{"formula": "Ca₂InN", "sg": "#11", "case": "O atom occupying a N lattice site, 1 in 8", "xc": "r2SCAN", "substitution energy [eV]": -4.49}